DFT results

Ti3PtS4Te4 (space group P2/m, No. 10) by SevenNet-l3i5 (machine-learned potential) (remark: doubtful: it includes the strain energy of another functional's geometry) → energy of formation -0.7 eV per atom
Y5Pt4 (space group C2/m, No. 12) by PBEsol → energy of formation -1.1 eV per atom
Rb2NbSeCl5 (space group I4mm, No. 107) by PET-MAD-S 1.6 (machine-learned potential) → energy of formation -1.8 eV per atom
TaCoNi2Si5 (space group Imm2) by PBEsol → energy of formation -0.5 eV per atom
TaAu2 (space group Immm, No. 71) by AM05 (remark: doubtful: it includes the strain energy of another functional's geometry) → energy of formation -0.1 eV per atom
YTaN2O (space group Pmc2_1, No. 26) by MACE-MPA-0 (machine-learned potential) → energy of formation -2.0 eV per atom
TaW2Ti4V2 (space group C2/m, No. 12) by HSE06 (remark: doubtful: it includes the strain energy of another functional's geometry) → energy of formation 0.0 eV per atom
Sn3Si4C5 (space group P3m1, No. 156) by r²SCAN → energy of formation 0.9 eV per atom
Mg2HfAl (space group P4/mmm, No. 123) by MACE-MPA-0 (machine-learned potential) → energy of formation -0.1 eV per atom
MgGe12, sheet by PET-OMat-S (machine-learned potential) → energy of formation 0.5 eV per atom
CuS2TaO7 (space group Cmcm, No. 63) by r²SCAN (remark: doubtful: it includes the strain energy of another functional's geometry) → energy of formation -1.6 eV per atom
Co2TiSi2 (space group I4/mmm, No. 139) by r²SCAN → energy of formation -0.6 eV per atom
Sn4Ge4SeSTe6 (space group P-1, No. 2) by r²SCAN → energy of formation -0.1 eV per atom
Fe5GaGe2 (space group I4/mmm) by LDA → energy of formation -0.2 eV per atom
NbMoCo (space group Cm, No. 8), Cm-ordered by PBEsol → energy of formation 0.1 eV per atom
GaAlNBi (space group Pmn2_1, No. 31) by optB88-vdW → energy of formation -0.3 eV per atom
Rh5NiCu4 (space group P3m1, No. 156) by r²SCAN → energy of formation 0.1 eV per atom
FeAl2B2 (space group P4/mbm) by RPA@PBEsol (remark: doubtful: it includes the strain energy of another functional's geometry) → energy of formation -0.2 eV per atom
Mn2Cu9Sb (space group P4/mmm, No. 123) by PBEsol → energy of formation 0.1 eV per atom
Cs2RhF5 (space group P4/mmm, No. 123) by PBEsol → energy of formation -2.2 eV per atom
CaPt2GaPb (space group P4/nmm, No. 129) by PBEsol → energy of formation -0.6 eV per atom
RbVBr3 (space group P6_3/mmc, No. 194) by r²SCAN → energy of formation -1.7 eV per atom
SrTi2HfO6 (space group P4/mmm) by PBEsol → energy of formation -2.8 eV per atom
cesium hexafluorosilicate (Cs2SiF6) (space group Fm-3m, No. 225) by mBEEF (remark: doubtful: it includes the strain energy of another functional's geometry) → energy of formation -3.4 eV per atom [observed: formation enthalpy = -2801 kJ/mol (298 K)]